DFT results

Formula; System; Functional; Remark; Vacuum level (VL) shift due to the adsorbate, referenced to the adsorbate-free surface [eV]
pristine β-Si3N4(0001); intact adsorbed ZrCp(NMe2)3, coverage 0.67 per nm²; r2SCAN on r2SCAN+rVV10 geometries; "the surface is metastable, as it has a lower form; partly dissociated, with a bond stretched by over 18%"; -0.62
hydroxylated monoclinic HfO2(-111) surface (2.3 terminal OH/nm², 2.3 bridging OH/nm²); intact adsorbed SiH2(NMe2)2, coverage 0.76 per nm²; r2SCAN on r2SCAN+rVV10 geometries; a bond of the surface opens; -0.32
pristine p(2×2)-reconstructed Ge(100) with buckled dimers; intact adsorbed Ru(EtCp)2, coverage 0.78 per nm²; r2SCAN on r2SCAN+rVV10 geometries; partly dissociated, with a bond stretched by over 18%; -1.20
Si(111), with one H on each top Si atom; reacted atomic S (turned into SH (with H from the slab, on Si)), coverage 0.87 per nm²; r2SCAN on r2SCAN+rVV10 geometries; other products may be lower; 0.09